Calculated properties

Task: estimate the WC result for Ag3GaTe4 (space group I-42m).
Answer: calculated bandgap energy 0.00 eV

Q: What does r2SCAN give for BeZnSi₂P₄ (space group C2)?
A: The calculated bandgap energy is 1.58 eV.

Task: estimate the TASK result for AgAl4 (space group R-3m).
Answer: calculated bandgap energy 0.00 eV

Task: estimate the r2SCAN result for HfPt2NiGe2 (space group P-4m2).
Answer: calculated bandgap energy 0.00 eV

Q: What does HSE06 give for SrAuIn2Ge (space group I4mm)?
A: The calculated bandgap energy is 0.00 eV.

Q: What does r2SCAN give for AlB₂N₂P (space group P3m1)?
A: The calculated bandgap energy is 0.62 eV.

Task: estimate the WC result for La₂Ir₃GaSi₄ (space group P-4m2) (at 6 GPa).
Answer: calculated bandgap energy 0.00 eV

Task: estimate the HSE06 result for wurtzite GaAs (space group P63mc).
Answer: calculated bandgap energy 1.34 eV
As measured, GaAs (F-43m) has a band gap of 1.42 eV (298 K, direct).

Q: What does HSE06 give for Sc5GaTe4 (space group I4/m) (at 0.5 GPa)?
A: The calculated bandgap energy is 0.00 eV.

Task: estimate the rVV10 result for Hf₂Zr₄MnSn₂ (space group Amm2).
Answer: calculated bandgap energy 0.00 eV

Task: estimate the r2SCAN0 result for Mg₂CdZnS₄ (space group P1).
Answer: calculated bandgap energy 4.23 eV

Q: What does HSE06 give for Fe13Ge3 (space group Pm-3m) (-1.5% uniaxial strain along [111])?
A: The calculated bandgap energy is 0.00 eV.